formula  system  functional  remark  stable charge across the gap of amorphous InGaZn4O7 [e]
regular Zn atom (as a self-trapping site) near the interface of amorphous HfO2 on amorphous InGaZn4O7  4-coordinated site (all O) in amorphous InGaZn₄O₇, 6.8 Å away from interface 1  TASK  one site in one model; shallow levels aren't counted  0.00
interstitial C near the interface of amorphous Al2O3 on amorphous InGaZn4O7  5.7 Å into the amorphous InGaZn4O7 from interface 2, bonded to 3 O at charge +4, bonded to 1 In + 2 O at charge +2  r2SCAN meta-GGA  one site in one model; shallow levels aren't counted; includes a wider rearrangement of the stack; its depth differs with its charge  4